Calculated properties

1. gaseous In(CH2Ph)Cl2, name: (benzyl)dichloroindium: binary-encounter-Bethe (BEB) theory on G0W0 levels//ωB97X-D3(BJ) (remark: this method missed its lab check) maximum total EI cross section 27.4 Å²
2. the reactant complex of the gas-phase abstraction W(CH3)6 + H → W(CH2)(CH3)5 + H2, doublet: PW6B95-D3(BJ)//ωB97X-D3(BJ) (remark: not checked against measurements) enthalpy relative to the separated reactants at 298 K -0.3 kJ mol⁻¹
3. R3m InGaZnO4 with 2.78% of the O atoms replaced by S (1.4×10²¹ cm⁻³), layered crystal, Ga and Zn never sharing a layer, neutral dopant supercell, m site bonded to 1 Ga and 3 Zn, cell not relaxed after doping (undoped r2SCAN lattice), no spin-orbit: TASK on r²SCAN geometries (remark: not checked against measurements; another form is close in energy, and other methods may prefer it) free carriers per dopant in the host bands 0.00
4. bare Ni(111), ordered monolayer of the phosphonic acid C6H7O3P (R-PO(OH)2 → RPO3* + H2, R = phenyl), 3.85 molecules per nm², 2 per cell: optB88-vdW on rev-vdW-DF2 geometries (remark: this kind of calculation missed its lab check; such changes were mostly too negative; noisy by about 0.05 eV) work function change upon coating -1.24 eV
5. Ge vacancy near the interface of HfO2/SiO2 on Si0.75Ge0.25(001) strained in-plane to Si, 7.3 Å into the Si0.75Ge0.25 from interface 4, the lower (001) face of Si0.75Ge0.25 against SiO2, at a site bonded to 1 Ge + 3 Si, Fermi level at the VBM of Si0.75Ge0.25, against Ge: HSE06 hybrid DFT (remark: one site in one model; a nearby site is lower; a lower state of another sort isn't counted; not converged with the cell's size; not checked against measurements) formation energy, charge state +1 3.44 eV
6. F-43m BAs host with cadmium incorporated at 1.56% of the boron lattice positions (5.7×10²⁰ cm⁻³), neutral dopants arranged periodically, fixed undoped r2SCAN cell, without spin-orbit interaction: HSE06 on r²SCAN geometries (remark: not checked against measurements; its carriers are neither clearly free nor bound) E_C(doped) − E_C(undoped) with the host cores aligned 0.031 eV, fraction of spectral weight preserved at the conduction band edge 97 %, Cd character of the CBM 0.9 %
7. p(2×2) asymmetric-dimer reconstruction of clean Ge(100), surface Ge atom (bonded to 3 Ge, and to C of the adsorbate; 0.4 Å below the adsorbate-free surface's top heavy atom; one of 2 alike) beside the adsorbed product of the step InMe2* → InMe* + Me* (earlier: InMe3 dissociates at its bond to Me), areal coverage of 0.78 per square nanometer: r²SCAN ΔSCF on r²SCAN+rVV10 geometries (remark: its lab check passed, but had no case like this; a 3p hole stands in for the 3d one; the product may have lower forms) Ge 3d5/2 core-level binding energy (CLBE, from the surface's pre-adsorption vacuum level, aligned to one measured peak) 33.79 eV, ΔE_B(Ge 3d5/2) relative to the substrate line -0.01 eV, initial-state term of ΔE_B(Ge 3d5/2) relative to the substrate line -0.17 eV, ΔBE_final(Ge 3d5/2) vs. substrate peak 0.16 eV
8. In2O3 (Ia-3) doped with rhenium to 9.5×10²⁰ cm⁻³ (3.12% of the indium sites), dopants: neutral and periodic, site neighbors: 6 O, lattice: undoped r2SCAN, site symmetry: -3, SOC: off: TASK on r²SCAN geometries (remark: not checked against measurements) average minority-spin Re d-level energy in the conduction band above the valence-band edge 4.77 eV, bottom of the minority-spin rhenium d level in the conduction band above the valence band edge 4.61 eV, top of the minority-spin Re d level in the conduction band above the valence band edge 5.00 eV, occupancy of the minority-spin Re d level in the conduction band 0.0 %, fraction on the rhenium atom of the minority-spin Re d level in the conduction band 62 %